Calculated properties

Crystal & System & Theory & Remark & Result \\
\hline
H/Cu(111) at a coverage of 6.1 atoms/nm² & recoil ejection of CuH from the surface, whole CuH group kicked away from the surface along its normal, ligands shared with neighbours included, 9 Cu-Cu, 1 Cu-H and 2 H-Cu surface bonds, Cu 0.94 Å below the topmost atom, 0.66 nm² slab cell at 0 K, single trajectory, 5.365 eV recoil, fragment = kicked atoms and clinging ligands, less whatever has broken away & r2SCAN molecular dynamics & - & sphere-projected magnetic moment of the leaving fragment at 13.99 fs 0.00 Bohr magnetons; sphere-projected magnetic moment of the leaving fragment at 27.11 fs 0.00 Bohr magnetons; sphere-projected magnetic moment of the leaving fragment at 40.22 fs 0.00 Bohr magnetons; sphere-projected magnetic moment of the leaving fragment at 55.62 fs 0.00 Bohr magnetons; sphere-projected magnetic moment of the leaving fragment at 75.42 fs 0.00 Bohr magnetons; sphere-projected magnetic moment of the leaving fragment at 99.62 fs 0.00 Bohr magnetons \\
hydroxylated wurtzite ZnO(0001), with 5.6 bridging OH per nm² & recoil ejection of Zn from the surface, kick along the outward normal to the Zn atom, which has 4 Zn-O bonds to the surface and lies 2.37 Å below the highest atom, 1.08 nm² cell at 0 K, one trajectory after a recoil of 12.24 eV, the departing fragment being the kicked atoms with any ligands that hung on them, less any that have broken away & r2SCAN molecular dynamics & - & sphere-projected magnetic moment of the leaving fragment at 91.23 fs 0.33 Bohr magnetons; sphere-projected magnetic moment of the leaving fragment at 109.23 fs 0.29 Bohr magnetons; sphere-projected magnetic moment of the leaving fragment at 127.23 fs 0.26 Bohr magnetons \\
monolayer MoS$_{2}$ with 5.7 O per nm² added & recoil ejection of SO2 from the surface, SO$_{2}$ launched outward along the surface normal with 3.316 eV, all its atoms at one velocity, 2 S-O and 1 S-Mo surface bonds, S 1.18 Å below the highest atom, 1.40 nm² cell at 0 K, single run, the outgoing fragment being the kicked atoms with any ligands still hanging on, minus any that broke away & r2SCAN molecular dynamics & may be off, as the trajectory didn't conserve energy well & sphere-projected magnetic moment of the leaving fragment at 18.86 fs 0.00 Bohr magnetons; sphere-projected magnetic moment of the leaving fragment at 51.03 fs 0.00 Bohr magnetons; sphere-projected magnetic moment of the leaving fragment at 102.03 fs 0.00 Bohr magnetons; sphere-projected magnetic moment of the leaving fragment at 153.03 fs 0.00 Bohr magnetons \\
initially clean Ge(100)-p(2×2) (asymmetric dimers) with 18.8 O/nm² added & recoil ejection of GeO from the surface, kick along the outward normal to the group GeO as a whole with ligands that it shared with its neighbours, which has 3 Ge-O and 1 O-Ge bonds to the surface and whose Ge lies 1.11 Å below the highest atom, 1.28 nm² cell at 0 K, one trajectory after a recoil of 18.21 eV, the departing fragment being the kicked atoms with any ligands that hung on them, less any that have broken away & r2SCAN molecular dynamics & - & sphere-projected magnetic moment of the leaving fragment at 100.11 fs 0.04 Bohr magnetons; sphere-projected magnetic moment of the leaving fragment at 134.23 fs 0.00 Bohr magnetons; sphere-projected magnetic moment of the leaving fragment at 181.9 fs 0.00 Bohr magnetons \\
O/Al(111) at a coverage of 7.3 atoms/nm² & recoil ejection of AlO from the surface, whole AlO group kicked away from the surface along its normal, ligands shared with neighbours included, 8 Al-Al, 1 Al-O and 2 O-Al surface bonds, Al 0.70 Å below the topmost atom, 0.83 nm² slab cell at 0 K, single trajectory, 11.66 eV recoil, fragment = kicked atoms and clinging ligands, less whatever has broken away & r2SCAN molecular dynamics & - & sphere-projected magnetic moment of the leaving fragment at 72.67 fs 0.00 Bohr magnetons; sphere-projected magnetic moment of the leaving fragment at 96.2 fs 0.00 Bohr magnetons; sphere-projected magnetic moment of the leaving fragment at 123.93 fs 0.00 Bohr magnetons; sphere-projected magnetic moment of the leaving fragment at 159.97 fs 0.00 Bohr magnetons \\